First-principles data

zinc-blende ZnSe (F-43m), As on Se's site, in its lowest form at each charge
functional: hybrid DFT (HSE06)
remark: the spin is unsure; not checked against measurements
change in formation energy at a hydrostatic volume change of -1.5% (charge +1, Fermi level at the valence band top): 114 meV
change in formation energy at a hydrostatic volume change of +1.5% (charge +1, Fermi level at the valence band top): -118 meV
change in formation energy at -2% biaxial strain in the (001) plane in the most favourable orientation (charge +1, Fermi level at the valence band top): 17 meV
change in formation energy at +2% biaxial strain in the (001) plane in the most favourable orientation (charge +1, Fermi level at the valence band top): -117 meV
change in formation energy at -1% strain under uniaxial stress along [110] in the most favourable orientation (charge +1, Fermi level at the valence band top): 4 meV
change in formation energy at +1% strain under uniaxial stress along [110] in the most favourable orientation (charge +1, Fermi level at the valence band top): -31 meV

Co (P6₃/mmc, #194), shear plane (11-22), shear direction [11-2-3], remaining stresses zero
functional: DFT (PBEsol)
true shear stress (at 12.2% shear strain): 11.3 GPa
true shear stress (at 14% shear strain): 10.7 GPa